Calculations on the (110) surface of B2 RuSc (t<sub>film</sub> = 9.1 Å) with MACE-MPA-0 (machine-learned potential) yield a surface energy γ of 1.81 J/m^2.

Calculations on the (110) surface of antifluorite lithium sulfide (No. 225) (t<sub>film</sub> = 6.1 Å) with DFT-PBE yield a surface energy γ of 0.52 J/m^2.

Calculations on the (0001) surface of ilmenite-type LiNbO3 (R-3) (18.9 Å film) with PET-OMat-S (machine-learned potential) yield a surface energy γ of 0.23 J/m^2.

Calculations on the (11-20) surface of ordered Ga<sub>0.8</sub>Al<sub>0.2</sub>Sb (No. 160) (t<sub>film</sub> = 8.7 Å) with PBE+D3 (remark: doubtful: it includes the strain energy of another functional's geometry) yield a surface energy γ of 0.64 J/m^2.

With DFT-PBEsol, we obtain for the (0001) surface of silver (No. 166) (t<sub>film</sub> = 21.0 Å) a surface energy γ of 0.99 J/m^2. Measurements on Ag (Fm-3m) find a mean surface energy of 1.1 J/m² (at the melting point).

With MACE-MPA-0 (machine-learned potential), we obtain for the (100) surface of NbO<sub>4</sub>Ti (No. 65) (t<sub>film</sub> = 6.6 Å) a surface energy γ of 0.51 J/m^2.

Calculations on the (11-20) surface of TiP (P63/mmc) (6.9 Å film) with PET-OMat-S (machine-learned potential) yield a surface energy γ of 1.59 J/m^2.

With CHGNet 0.3.0 (machine-learned potential), we obtain for the (0001) surface of alpha-quartz silica (t<sub>film</sub> = 5.5 Å) a surface energy γ of 2.16 J/m^2. When SiO2 (quartz, P3121) is measured, the mean surface energy is 0.78 J/m² (powder).